According to DFT (r2SCAN), ThAg2 (P6/mmm, hexagonal) has a modulus of rigidity of 37.7 GPa, a Young's modulus E of 99.3 GPa, a Poisson's ratio σ of 0.32, a density of 10.8 g cm⁻³, a K of 88.0 GPa and a Ranganathan–Ostoja-Starzewski anisotropy index of 0.17.
At the DFT (r2SCAN) level, BaCu4Al2 (I4/mcm) shows an optical dielectric constant (real part, 633 nm) of -3.6 and an imaginary permittivity ε″ at 633 nm of 11.
According to r²SCAN+rVV10, KNbBr6 (C2/c) has an energy spacing of the two uppermost valence bands of 0.00 eV.
At the DFT (r2SCAN) level, BaCa2Bi2O7 (I4/mmm, tetragonal) shows an abs. cross section per particle volume (small sphere in water, 400–700 nm) of 6.2 μm²/μm³ and an abs. cross section per particle volume (small sphere in water, 700–1350 nm) of 28 μm²/μm³.
According to r²SCAN+rVV10, KNaLa2Br8 (P2/m, monoclinic) has an energy spacing of the two uppermost valence bands of 0.00 eV.
According to r²SCAN+rVV10, Am2OI3 (C2/m) has a principal EFG component V_zz at the O site of 2.16 ×10²¹ V/m², an EFG asymmetry parameter η at the O site of 0.25, a magnitude of the O quadrupole coupling constant of 1.34 MHz and a highest NQR transition frequency for O of 0.396 MHz.
According to DFT (r2SCAN), MgCu4In (F-43m) has a modulus of rigidity of 37.8 GPa, a Young's modulus E of 102 GPa, a Poisson's ratio σ of 0.35, a density of 7.66 g cm⁻³, a K of 114 GPa and a Ranganathan–Ostoja-Starzewski anisotropy index of 0.33.
According to DFT (r2SCAN), Sr2BiGaO6 (I4/m) has a formation energy per atom of -2.18 eV atom⁻¹.